Relaxed structures from a DFT study of In on Hf's site near the interface of amorphous HfO2 on amorphous InGa3Zn2O8

They can include metastable forms and reference structures, such as a clean host or a free molecule. Learned potentials proposed many of the starting structures, and made any amorphous part.

A periodic cell (Ga30Hf39In11O160Zn20, charge +1), relaxed in r2SCAN:
260
Lattice="11 0 0 0 11 0 0 0 25.96" pbc="T T T"
O 8.177 1.182 0.008
O 6.286 8.389 0.029
Ga 0.862 4.838 0.209
O 0.645 1.332 0.394
Ga 1.824 9.322 0.604
O 4.526 5.712 0.744
O 4.226 10.962 0.713
Zn 4.771 1.878 0.933
O 0.404 8.143 0.894
O 3.446 8.406 0.917
O 10.279 5.846 0.974
In 9.734 2.395 1.089
O 7.676 9.929 1.366
Zn 7.249 0.823 1.734
O 1.83 5.518 1.688
O 7.191 5.809 1.651
Zn 7.078 7.909 1.749
In 9.822 9.776 1.793
O 1.105 10.381 1.967
Ga 1.434 1.298 2.129
Zn 5.701 4.542 2.062
Ga 4.506 9.743 2.111
O 3.185 2.033 2.187
O 6.22 2.584 2.169
Ga 0.516 6.776 2.286
O 8.962 7.76 2.327
O 0.606 3.035 2.395
O 9.351 0.811 2.469
O 8.903 3.698 2.55
Ga 8.898 5.588 2.51
In 3.487 6.742 2.459
Zn 2.636 3.838 2.708
O 5.252 8.053 2.859
O 5.802 0.042 2.993
O 1.739 7.858 3.142
O 4.257 4.882 3.39
O 3.396 10.14 3.537
Zn 7.568 2.847 3.639
O 10.584 5.806 3.576
Zn 4.084 1.014 3.692
Ga 1.539 9.659 3.744
Ga 0.17 4.07 3.895
O 10.315 9.598 3.959
O 1.189 0.747 4.079
O 8.15 6.026 4.263
In 10.098 0.764 4.493
In 9.05 7.925 4.485
Ga 6.76 10.626 4.492
O 1.905 4.274 4.579
Ga 5.447 7.858 4.719
O 7.098 8.862 4.729
O 8.033 0.958 4.936
O 3.481 6.894 4.881
O 10.243 2.953 5.028
O 6.635 3.516 5.136
Ga 3.48 5.045 5.176
O 3.699 1.961 5.267
Ga 7.218 5.171 5.55
O 1.627 9.31 5.604
O 5.886 6.403 5.723
O 5.882 0.235 5.994
In 1.916 1.231 6.017
Ga 2.768 8.018 6.135
Zn 5.066 2.888 6.18
O 9.737 7.881 6.449
O 4.585 8.678 6.363
O 10.806 0.307 6.55
Zn 0.011 9.301 6.675
Ga 7.469 1.12 6.764
Ga 10.446 3.38 6.797
O 4.077 4.511 6.857
Ga 4.748 10.372 7.12
O 1.055 2.629 7.318
O 10.537 5.125 7.303
O 7.939 5.184 7.275
O 3.042 0.014 7.401
Zn 5.665 7.212 7.417
O 6.303 2.313 7.596
O 9.078 2.301 7.561
Ga 9.129 6.602 7.62
O 2.043 7.417 7.715
O 8.303 10.75 7.785
Ga 9.929 0.609 8.203
O 7.408 7.638 8.235
Zn 0.942 5.862 8.267
In 7.702 3.604 8.676
O 0.395 9.814 8.655
O 5.764 10.411 8.65
Ga 4.212 4.657 8.79
O 4.558 6.646 8.896
Ga 7.459 9.411 8.853
Ga 2.198 10.327 8.896
Zn 1.777 2.637 9.018
Zn 5.463 1.548 9.194
O 3.789 2.844 9.161
O 10.209 6.893 9.209
Ga 2.859 7.379 9.449
O 6.02 4.612 9.603
O 2.382 5.449 9.592
O 3.465 9.169 9.578
O 1.958 0.763 9.975
O 9.914 1.006 10.031
Ga 10.73 8.68 10.008
O 7.174 2.034 10.088
O 8.959 9.325 10.119
In 6.339 6.637 10.19
O 8.87 4.153 10.441
O 6.444 8.825 10.485
O 1.348 7.83 10.599
Ga 4.891 9.895 10.627
Ga 9.568 5.864 10.676
O 4.848 0.724 10.799
O 1.169 3.132 10.764
Ga 8.319 0.921 11.015
Zn 0.49 0.434 11.135
In 3.294 2.008 11.23
O 8.163 6.856 11.194
Ga 1.858 4.809 11.414
Zn 7.216 3.474 11.546
O 3.563 4.044 11.683
O 10.989 5.313 11.68
Ga 7.981 8.802 11.681
O 5.079 6.722 11.869
O 0.083 9.6 11.855
In 10.277 3.144 12.02
O 7.719 10.665 12.214
O 4.572 9.434 12.382
O 8.338 2.104 12.493
Ga 4.736 5.093 12.535
Ga 1.138 8.044 12.492
O 10.969 1.287 12.802
O 2.115 6.326 12.821
O 2.808 0.929 12.936
O 6.248 4.161 12.967
Zn 5.698 8.081 13.18
O 1.282 3.711 13.329
O 10.588 7.406 13.395
O 7.602 8.229 13.376
Zn 10.371 10.415 13.468
Zn 3.462 10.222 13.638
O 9.704 4.202 13.803
Hf 0.254 5.517 13.869
O 2.119 8.635 14.041
Hf 7.406 0.809 14.091
Hf 1.538 1.924 14.111
O 4.306 5.262 14.379
Zn 8.94 7.452 14.554
O 5.716 2.039 14.692
Hf 3.174 6.936 14.717
O 8.924 10.684 14.735
O 4.917 7.972 14.946
Hf 5.754 4.033 15.039
O 0.55 10.839 15.045
O 8.443 2.143 15.332
O 6.12 10.624 15.262
O 1.658 5.679 15.366
O 3.002 2.436 15.495
O 3.313 10.572 15.531
O 7.338 5.08 15.585
O 10.067 5.967 15.603
O 0.353 2.243 15.743
Hf 9.14 4.088 15.809
Hf 9.929 0.868 16.112
Hf 4.587 1.012 16.105
O 7.952 7.92 16.148
Hf 1.559 9.486 16.163
Hf 6.157 8.877 16.432
O 2.689 7.695 16.6
O 10.984 8.133 16.694
O 5.405 3.947 17.019
Hf 1.813 3.018 17.145
O 10.951 4.15 17.059
Hf 0.676 6.232 17.08
O 5.463 7.183 17.521
O 10.124 10.402 17.499
O 5.914 1.195 17.612
O 8.431 4.29 17.71
Hf 9.129 8.521 17.745
Hf 6.838 5.635 17.801
O 3.479 1.903 17.889
O 9.5 1.852 17.877
O 7.484 9.72 17.901
O 2.155 10.128 17.889
O 2.175 4.855 18.012
O 4.944 9.698 17.951
Hf 3.666 8.097 18.445
O 1.027 1.803 18.538
O 8.217 6.876 18.673
Hf 5.254 2.845 18.794
Hf 10.049 3.671 18.901
O 10.734 5.803 18.895
O 1.643 7.545 18.999
Hf 6.387 10.939 19.243
Hf 10.049 0.433 19.263
Hf 2.638 0.531 19.327
O 6.07 4.77 19.42
O 10.126 8.471 19.555
O 3.841 6.482 19.678
O 6.897 2.095 19.773
Hf 1.759 5.64 19.92
O 4.594 0.943 19.999
O 3.221 9.432 20.108
O 8.337 10.821 20.121
O 8.827 4.567 20.241
O 0.756 10.799 20.178
O 0.698 3.929 20.319
O 9.842 2.11 20.435
O 4.174 3.456 20.426
Hf 9.441 6.552 20.444
Hf 0.952 8.789 20.55
O 6.112 9.76 20.957
O 2.312 1.646 21.142
Hf 7.589 3.287 21.24
Hf 4.731 5.333 21.182
O 0.399 6.803 21.27
O 8.03 7.733 21.321
Hf 0.504 2.329 21.569
O 2.662 5.587 21.726
Hf 4.352 9.055 21.867
Hf 8.14 9.73 21.883
Hf 4.17 2.024 21.998
O 6.629 4.92 21.974
O 5.293 7.194 22.043
O 10.178 9.528 21.974
O 2.259 8.435 22.187
O 9.14 5.731 22.429
O 6.197 2.17 22.466
O 4.187 10.971 22.529
O 8.742 2.849 22.838
O 4.22 3.973 22.895
Hf 7.251 6.684 22.923
O 0.489 3.553 23.138
Hf 1.629 6.716 23.093
O 0.368 1.034 23.268
O 8.153 0.122 23.452
O 7.348 8.68 23.573
In 0.017 10.108 23.817
Hf 9.636 4.398 23.88
O 3.15 1.719 24.042
O 0.383 8.097 24.026
O 4.323 8.926 24.026
Hf 7.22 1.993 24.249
O 3.115 6.347 24.408
O 0.301 5.769 24.55
O 5.811 5.939 24.474
Hf 3.929 10.867 24.57
Hf 1.255 2.216 24.68
O 8.513 6.391 24.717
O 5.969 0.31 24.794
Hf 4.171 4.42 24.798
O 8.045 3.754 25.027
O 1.953 10.244 24.995
Hf 7.493 9.971 25.16
Hf 4.631 7.42 25.339
O 5.439 2.973 25.397
Hf 10.152 7.346 25.394
O 9.553 9.43 25.447
O 10.653 3.495 25.544
O 2.337 3.834 25.503
Zn 7.187 5.292 25.769

A periodic cell (Ga30Hf39In11O160Zn20, charge -1), relaxed in r2SCAN:
260
Lattice="11 0 0 0 11 0 0 0 25.96" pbc="T T T"
O 6.252 8.421 0.031
Ga 0.869 4.849 0.2
O 0.668 1.344 0.39
Ga 1.827 9.347 0.595
O 4.518 5.723 0.745
O 4.194 10.963 0.72
Zn 4.8 1.863 0.935
O 0.407 8.166 0.893
O 3.434 8.409 0.92
O 10.295 5.855 0.96
In 9.75 2.402 1.081
O 7.735 9.92 1.36
Zn 7.301 0.824 1.734
O 1.826 5.527 1.689
O 7.187 5.806 1.66
Zn 7.077 7.925 1.755
In 9.821 9.777 1.801
Zn 5.693 4.543 2.048
O 1.107 10.391 1.971
Ga 1.446 1.301 2.128
Ga 4.502 9.745 2.111
O 3.193 2.035 2.19
O 6.214 2.596 2.168
Ga 0.501 6.789 2.282
O 9.002 7.732 2.349
O 0.62 3.036 2.391
O 9.386 0.834 2.478
O 8.934 3.716 2.548
Ga 8.896 5.611 2.51
In 3.477 6.745 2.456
Zn 2.635 3.839 2.705
O 5.239 8.049 2.868
O 5.796 0.028 2.982
O 1.728 7.858 3.152
O 4.248 4.887 3.39
O 3.39 10.138 3.543
Zn 7.561 2.887 3.599
O 10.591 5.804 3.577
Zn 4.093 1.012 3.687
Ga 1.538 9.661 3.749
Ga 0.16 4.069 3.881
O 10.323 9.609 3.975
O 1.198 0.752 4.089
O 8.162 6.025 4.281
In 10.105 0.774 4.496
In 9.059 7.927 4.486
Ga 6.763 10.618 4.47
O 1.895 4.261 4.584
Ga 5.446 7.853 4.719
O 7.099 8.855 4.728
O 8.043 0.929 4.946
O 3.473 6.883 4.89
O 10.245 2.956 5.031
O 6.646 3.52 5.122
Ga 3.469 5.032 5.17
O 3.711 1.967 5.262
Ga 7.221 5.17 5.555
O 1.624 9.302 5.612
O 5.89 6.405 5.731
O 5.877 0.224 5.973
In 1.929 1.254 6.015
Ga 2.762 8.008 6.138
Zn 5.083 2.89 6.17
O 4.579 8.67 6.36
O 9.736 7.888 6.456
O 10.82 0.318 6.563
Zn 0.007 9.313 6.678
Ga 7.461 1.094 6.757
Ga 10.454 3.389 6.797
O 4.083 4.509 6.851
Ga 4.749 10.367 7.109
O 1.069 2.651 7.314
O 10.54 5.134 7.304
O 7.942 5.182 7.281
O 3.044 0.015 7.397
Zn 5.665 7.22 7.421
O 6.321 2.304 7.579
O 9.099 2.308 7.571
Ga 9.126 6.606 7.625
O 2.044 7.412 7.723
O 8.315 10.747 7.791
Ga 9.93 0.623 8.207
O 7.41 7.637 8.239
Zn 0.937 5.866 8.285
O 5.778 10.39 8.62
In 7.701 3.591 8.673
O 0.4 9.808 8.661
Ga 4.215 4.652 8.782
O 4.554 6.642 8.894
Ga 7.451 9.412 8.861
Ga 2.203 10.328 8.894
Zn 1.776 2.651 9.023
Zn 5.47 1.519 9.18
O 3.777 2.856 9.158
O 10.211 6.897 9.212
Ga 2.858 7.379 9.459
O 6.021 4.609 9.591
O 2.376 5.454 9.607
O 3.466 9.168 9.576
O 1.956 0.768 9.967
O 9.917 0.998 10.039
Ga 10.728 8.688 10.02
O 7.185 2.033 10.084
O 8.953 9.322 10.135
In 6.334 6.632 10.195
O 8.874 4.154 10.44
O 6.434 8.826 10.491
O 1.346 7.835 10.607
Ga 9.565 5.866 10.677
Ga 4.872 9.882 10.675
O 4.845 0.705 10.79
O 1.139 3.136 10.761
Ga 8.316 0.922 11.019
Zn 0.5 0.447 11.143
In 3.315 1.994 11.215
O 8.157 6.85 11.188
Ga 1.849 4.798 11.424
Zn 7.212 3.463 11.537
O 3.549 4.024 11.697
O 10.986 5.326 11.686
Ga 7.963 8.796 11.696
O 5.08 6.694 11.867
O 0.094 9.61 11.862
In 10.266 3.149 12.022
O 7.703 10.671 12.217
O 4.523 9.376 12.392
O 8.341 2.103 12.5
Ga 4.731 5.075 12.535
Ga 1.144 8.046 12.5
O 10.965 1.293 12.809
O 2.119 6.328 12.827
O 2.793 0.932 12.924
O 6.242 4.138 12.963
Zn 5.695 8.064 13.202
O 1.28 3.721 13.326
O 10.591 7.413 13.398
O 7.601 8.231 13.386
Zn 10.376 10.417 13.473
Zn 3.466 10.225 13.642
O 9.704 4.211 13.804
Hf 0.252 5.528 13.873
Hf 7.407 0.805 14.093
Hf 1.541 1.933 14.106
O 2.107 8.63 14.063
O 4.31 5.256 14.383
Zn 8.92 7.44 14.552
O 5.715 2.034 14.696
Hf 3.179 6.937 14.724
O 8.931 10.688 14.736
Hf 5.763 4.03 15.039
O 4.914 7.961 14.973
O 0.558 10.849 15.049
O 8.442 2.145 15.334
O 6.125 10.622 15.268
O 1.66 5.677 15.37
O 2.999 2.433 15.494
O 3.315 10.575 15.533
O 7.349 5.076 15.574
O 10.072 5.966 15.608
O 0.343 2.262 15.731
Hf 9.153 4.084 15.815
Hf 9.934 0.875 16.113
Hf 4.595 1.006 16.116
O 7.947 7.906 16.163
Hf 1.562 9.487 16.164
Hf 6.16 8.875 16.446
O 2.686 7.691 16.609
O 10.987 8.135 16.694
O 5.409 3.949 17.014
Hf 1.817 3.023 17.145
O 10.96 4.154 17.067
Hf 0.683 6.238 17.088
O 5.468 7.19 17.54
O 10.133 10.405 17.494
O 5.929 1.203 17.612
O 8.437 4.293 17.706
Hf 9.13 8.521 17.749
Hf 6.849 5.645 17.8
O 3.49 1.909 17.888
O 9.506 1.856 17.874
O 4.943 9.712 17.947
O 7.492 9.725 17.903
O 2.162 10.13 17.887
O 2.186 4.86 18.013
O 1.04 1.797 18.523
Hf 3.666 8.109 18.454
O 8.224 6.875 18.675
Hf 5.267 2.851 18.796
Hf 10.054 3.679 18.908
O 10.74 5.807 18.898
O 1.643 7.557 19.004
Hf 10.053 0.434 19.261
Hf 2.655 0.532 19.328
Hf 6.399 10.945 19.25
O 6.078 4.78 19.412
O 10.125 8.473 19.55
O 3.841 6.494 19.683
O 6.912 2.108 19.771
Hf 1.766 5.653 19.924
O 4.609 0.956 19.994
O 3.236 9.453 20.106
O 8.348 10.832 20.127
O 8.842 4.568 20.246
O 0.764 10.806 20.174
O 0.717 3.929 20.309
O 9.867 2.111 20.424
O 4.191 3.464 20.429
Hf 9.437 6.557 20.456
Hf 0.934 8.797 20.564
O 6.12 9.772 20.954
O 2.329 1.649 21.136
Hf 7.59 3.301 21.247
Hf 4.736 5.347 21.187
O 0.4 6.802 21.27
O 8.028 7.737 21.321
Hf 0.52 2.331 21.566
O 2.664 5.585 21.727
Hf 4.363 9.066 21.87
Hf 8.145 9.736 21.898
Hf 4.189 2.035 22.005
O 6.635 4.935 21.971
O 5.293 7.204 22.045
O 10.197 9.523 21.967
O 2.27 8.434 22.169
O 9.146 5.754 22.448
O 6.212 2.174 22.465
O 4.206 10.985 22.531
O 8.773 2.849 22.816
O 4.235 3.983 22.897
Hf 7.267 6.699 22.937
O 0.51 3.56 23.127
Hf 1.642 6.723 23.094
O 0.384 1.043 23.261
O 8.181 0.12 23.453
O 7.343 8.691 23.569
In 10.998 10.123 23.819
Hf 9.65 4.407 23.862
O 3.166 1.73 24.037
O 0.412 8.111 24.024
O 4.309 8.936 24.021
Hf 7.262 1.986 24.251
O 3.118 6.352 24.404
O 0.307 5.775 24.536
O 5.814 5.95 24.48
Hf 3.947 10.878 24.576
Hf 1.272 2.223 24.676
O 8.509 6.439 24.739
O 5.981 0.326 24.822
Hf 4.189 4.432 24.803
O 8.043 3.79 24.977
O 1.956 10.267 24.987
Hf 7.496 9.977 25.178
Hf 4.638 7.434 25.343
O 5.446 2.986 25.406
Hf 10.168 7.359 25.384
O 9.567 9.434 25.415
O 10.664 3.503 25.533
O 2.346 3.845 25.499
Zn 7.204 5.31 25.775
O 8.222 1.227 25.95

A periodic cell (Ga30Hf39In11O160Zn20, charge +1), relaxed in r2SCAN:
260
Lattice="11 0 0 0 11 0 0 0 25.96" pbc="T T T"
O 6.279 8.368 0.108
Ga 0.859 4.907 0.2
O 0.668 1.347 0.382
O 4.643 -0.001 0.488
Ga 1.793 9.296 0.606
O 4.486 5.762 0.726
O 0.636 7.907 0.659
O 3.493 8.519 0.901
Zn 4.774 1.954 0.957
O 10.23 5.844 0.963
In 9.701 2.464 1.081
O 7.586 9.945 1.544
O 1.811 5.505 1.715
O 7.175 5.864 1.721
Zn 7.228 0.903 1.781
Zn 7.068 7.918 1.91
In 9.723 9.844 1.897
O 0.937 10.329 1.902
Ga 4.568 9.801 2.035
Ga 1.378 1.297 2.128
O 3.155 2.009 2.118
Zn 5.702 4.604 2.14
O 6.195 2.66 2.152
Ga 0.453 6.778 2.251
O 0.572 3.032 2.397
O 9.085 7.779 2.376
O 9.313 0.903 2.461
Ga 8.896 5.595 2.549
In 3.433 6.788 2.471
O 8.866 3.716 2.563
Zn 2.622 3.832 2.685
O 5.203 8.087 2.885
O 5.722 0.098 3.028
O 1.657 7.898 3.091
O 3.285 10.224 3.298
O 4.215 4.916 3.373
O 10.585 5.79 3.582
Zn 4.025 1.026 3.691
Zn 7.542 2.871 3.659
Ga 1.481 9.69 3.71
Ga 0.177 4.072 3.904
O 1.164 0.753 4.038
O 10.268 9.683 4.03
O 8.144 6.062 4.291
In 10.072 0.834 4.513
In 9.064 7.948 4.521
Ga 6.74 10.654 4.477
O 1.909 4.233 4.572
Ga 5.441 7.892 4.728
O 7.097 8.886 4.686
O 8.003 0.999 4.93
O 3.415 6.902 4.861
O 10.23 2.979 5.045
O 6.565 3.576 5.101
Ga 3.455 5.055 5.17
O 3.675 1.954 5.271
Ga 7.193 5.199 5.564
O 1.632 9.346 5.565
O 5.853 6.431 5.722
O 5.873 0.239 5.99
In 1.891 1.251 6.022
Ga 2.741 8.033 6.126
Zn 5.045 2.893 6.187
O 4.557 8.703 6.327
O 10.823 0.352 6.549
O 9.753 7.908 6.471
Zn 0.018 9.346 6.664
Ga 7.456 1.113 6.776
Ga 10.437 3.408 6.819
O 4.062 4.527 6.843
Ga 4.732 10.386 7.121
O 1.054 2.667 7.321
O 7.932 5.198 7.276
O 10.53 5.158 7.298
O 3.023 0.022 7.398
Zn 5.65 7.243 7.419
O 6.314 2.33 7.579
O 9.088 2.319 7.582
Ga 9.12 6.62 7.628
O 2.021 7.454 7.71
O 8.327 10.762 7.777
Ga 9.942 0.632 8.222
O 7.402 7.658 8.222
Zn 0.924 5.895 8.282
O 5.784 10.408 8.611
In 7.689 3.613 8.689
O 0.377 9.854 8.653
Ga 4.204 4.671 8.778
Ga 7.446 9.431 8.849
O 4.541 6.665 8.881
Ga 2.191 10.348 8.906
Zn 1.769 2.663 9.027
O 3.77 2.87 9.142
Zn 5.479 1.534 9.181
O 10.202 6.916 9.213
Ga 2.851 7.404 9.444
O 6.006 4.633 9.582
O 2.368 5.478 9.594
O 3.468 9.189 9.56
O 1.949 0.781 9.988
Ga 10.711 8.71 10.005
O 9.925 1.029 10.057
O 7.182 2.057 10.107
O 8.941 9.355 10.12
In 6.333 6.652 10.178
O 8.866 4.168 10.452
O 6.426 8.843 10.486
O 1.339 7.874 10.586
Ga 9.561 5.88 10.681
Ga 4.862 9.892 10.678
O 4.853 0.712 10.78
O 1.151 3.151 10.774
Ga 8.316 0.932 11.018
Zn 0.496 0.449 11.17
In 3.333 2.009 11.194
O 8.156 6.874 11.18
Ga 1.862 4.829 11.409
Zn 7.245 3.474 11.582
O 3.56 4.038 11.678
O 10.984 5.33 11.681
Ga 7.959 8.819 11.682
O 5.083 6.692 11.853
O 0.067 9.622 11.861
In 10.294 3.136 12.007
O 7.718 10.688 12.229
O 4.494 9.377 12.388
O 8.383 2.102 12.515
Ga 4.762 5.067 12.514
Ga 1.143 8.075 12.479
O 2.108 6.35 12.792
O 2.863 0.962 12.938
O 0.029 1.292 12.868
O 6.256 4.137 13.007
Zn 5.694 8.073 13.158
O 1.315 3.768 13.332
O 10.595 7.428 13.385
O 7.591 8.259 13.372
Zn 10.381 10.4 13.508
Zn 3.44 10.219 13.653
O 9.729 4.191 13.795
Hf 0.25 5.545 13.855
O 2.115 8.645 14.04
Hf 7.465 0.814 14.101
Hf 1.627 2.001 14.073
O 4.29 5.258 14.352
Zn 8.955 7.505 14.496
O 5.804 2.043 14.716
Hf 3.183 6.945 14.659
O 8.915 10.66 14.79
O 4.934 7.946 14.938
Hf 5.69 4.023 15.068
O 0.452 10.635 15.137
O 1.668 5.699 15.343
O 6.111 10.611 15.255
O 8.556 2.123 15.37
O 3.148 2.549 15.428
O 7.298 5.045 15.632
O 10.069 5.96 15.597
O 3.256 10.627 15.565
O 0.543 2.041 15.788
Hf 9.117 4.105 15.772
Hf 4.619 1.003 16.065
O 8.003 7.906 16.114
Hf 9.972 0.802 16.183
Hf 1.595 9.441 16.223
Hf 6.198 8.833 16.366
O 2.781 7.696 16.554
O 0.015 8.087 16.744
O 10.951 4.06 16.988
Hf 1.881 3.016 17.079
O 5.419 3.928 17.083
Hf 0.673 6.17 17.065
O 5.566 7.078 17.494
O 5.903 1.151 17.61
O 10.078 10.343 17.601
O 8.474 4.195 17.719
Hf 9.13 8.474 17.725
O 3.479 1.856 17.818
Hf 6.89 5.512 17.849
O 4.94 9.579 17.913
O 7.461 9.648 17.878
O 9.544 1.724 17.991
O 2.192 4.805 17.962
O 2.034 10.086 18.034
Hf 3.813 7.874 18.371
O 1.083 1.942 18.601
O 8.269 6.815 18.683
Hf 5.244 2.789 18.822
O 1.723 7.348 18.821
Hf 10.103 3.56 18.883
O 10.765 5.716 18.888
Hf 6.292 10.843 19.169
Hf 2.534 0.649 19.291
Hf 9.937 0.261 19.428
O 6.189 4.624 19.517
O 3.914 6.253 19.594
O 10.174 8.494 19.574
O 6.847 2.019 19.808
Hf 1.812 5.53 19.894
O 4.505 0.906 19.963
O 3.293 9.048 20.079
O 8.161 10.726 20.1
Hf 1.135 8.692 20.232
O 8.903 4.49 20.256
O 0.765 10.731 20.252
O 4.115 3.449 20.419
O 0.709 3.909 20.372
Hf 9.491 6.497 20.424
O 9.823 2.021 20.498
O 5.984 9.718 20.937
O 2.277 1.641 21.16
Hf 7.556 3.288 21.198
Hf 4.748 5.305 21.224
O 0.481 6.848 21.16
O 8.044 7.718 21.31
Hf 0.473 2.317 21.603
O 2.685 5.745 21.727
Hf 4.332 9.006 21.842
Hf 7.935 9.637 21.881
Hf 4.14 2.022 21.999
O 6.653 4.926 22.029
O 5.302 7.184 22.023
O 9.803 10.068 22.111
O 2.027 8.691 22.233
O 9.203 5.764 22.416
O 6.128 2.263 22.482
O 4.101 10.954 22.494
O 8.644 2.904 22.918
O 4.146 4.01 22.892
Hf 7.301 6.668 22.942
Hf 1.554 6.77 23.079
O 0.435 3.56 23.154
O 0.485 1.041 23.279
In 0.518 10.019 23.269
O 7.426 0.193 23.507
O 7.421 8.648 23.67
O 0.102 8.106 23.828
Hf 9.632 4.446 23.911
O 4.34 8.915 23.993
O 3.168 1.72 24.061
Hf 7.148 2.239 24.334
O 6.185 0.198 24.351
O 3.083 6.428 24.373
O 0.323 5.802 24.523
O 5.815 5.962 24.486
Hf 3.868 10.835 24.512
Hf 1.257 2.259 24.7
O 8.526 6.319 24.701
Hf 4.14 4.496 24.787
O 2.008 10.191 24.965
O 8.102 3.806 25.205
O 5.42 2.993 25.338
Hf 4.636 7.446 25.355
Hf 10.103 7.411 25.384
Hf 7.507 9.882 25.407
O 2.341 3.886 25.492
O 10.678 3.522 25.552
O 9.429 9.322 25.703
Zn 7.185 5.387 25.838
O 8.046 1.136 25.899
